Simulation summary

In4GaAlN6 (space group P3m1), neutral Ga-on-In antisite (site 4 of 4), 36-atom cell, from the pure elements by SevenNet-0 (machine-learned potential) -> formation energy -1.13 eV